DFT results

Q: What does r2SCAN+rVV10 give for CdBe$_{3}$S$_{4}$(40-3) in P2$_{1}$?
A: The specific surface energy is 0.67 J m-2.

Task: estimate the r2SCAN+rVV10 result for Mg$_{2}$HfSn$_{2}$Se$_{8}$(011) in P2$_{1}$2$_{1}$2$_{1}$.
Answer: specific surface energy 0.45 J m-2

Task: estimate the r2SCAN result for Al$_{3}$CrO$_{6}$(2-1-13) in R3.
Answer: specific surface energy 2.11 J m-2

Q: What does r2SCAN give for the (331) surface of Pd2TiIn in Fm-3m?
A: The specific surface energy is 1.53 J m-2.

Q: What does r2SCAN give for Pt$_{3}$GaGe$_{5}$(010) in Imm2?
A: The specific surface energy is 0.85 J m-2.

Q: What does r2SCAN+rVV10 give for YSi(001) in I4$_{1}$/amd?
A: The specific surface energy is 1.22 J m-2.

Task: estimate the r2SCAN result for Lu$_{2}$P$_{3}$N$_{7}$(111) in P-42$_{1}$m (remark: may be polar).
Answer: specific surface energy 2.17 J m-2

Q: What does r2SCAN give for HgZn$_{3}$S$_{4}$(010) in Pmn2$_{1}$?
A: The specific surface energy is 0.38 J m-2.

Q: What does r2SCAN+U give for Sr$_{3}$Ti$_{2}$O$_{7}$(100) in Pmm2?
A: The specific surface energy is 0.39 J m-2.

Task: estimate the r2SCAN+rVV10 result for TaMoSe(001) in P4/nmm.
Answer: specific surface energy 0.27 J m-2

Task: estimate the r2SCAN result for NbW$_{2}$B(061) in Cmcm.
Answer: specific surface energy 3.61 J m-2

Task: estimate the r2SCAN result for La$_{5}$Co$_{12}$Al$_{54}$(0001) in P6/mmm (spin-restricted).
Answer: specific surface energy 1.53 J m-2

Q: What does r2SCAN give for Tl$_{4}$Nb$_{2}$S$_{11}$(001) in C2?
A: The specific surface energy is 0.12 J m-2.

Task: estimate the r2SCAN result for the SmPt3Ge(101) surface in P4mm, no. 99.
Answer: specific surface energy 1.40 J m-2

Q: What does r2SCAN give for BaGe(101) in P2$_{1}$2$_{1}$2$_{1}$?
A: The specific surface energy is 0.49 J m-2.

Task: estimate the r2SCAN result for Pd$_{5}$Au$_{4}$Sn(100) in P4/m.
Answer: specific surface energy 1.38 J m-2

Task: estimate the r2SCAN+rVV10 result for LiBiTeSe(10-17) in R3m.
Answer: specific surface energy 0.39 J m-2

Q: What does r2SCAN give for the (0001) surface of CuSc6Hf2N9 in R-3m (remark: may be polar)?
A: The specific surface energy is 2.42 J m-2.

Task: estimate the PBEsol result for PtGe$_{3}$O$_{8}$(100) in C2/m (remark: may be polar).
Answer: specific surface energy 1.36 J m-2

Task: estimate the r2SCAN+rVV10 result for Na$_{3}$InGa$_{2}$O$_{6}$(131) in C2/m.
Answer: specific surface energy 0.89 J m-2

Task: estimate the r2SCAN+rVV10 result for monoclinic BaCO$_{3}$(001).
Answer: specific surface energy 0.40 J m-2

Task: estimate the r2SCAN result for LaNi$_{4}$Rh(131) in Cmmm.
Answer: specific surface energy 1.81 J m-2

Q: What does r2SCAN give for La$_{23}$RuO$_{26}$(O$_{2}$)$_{11}$(021) in Pm (remark: may be polar)?
A: The specific surface energy is 0.79 J m-2.

Q: What does r2SCAN give for YbPtCu$_{4}$(111) in F-43m?
A: The specific surface energy is 1.43 J m-2.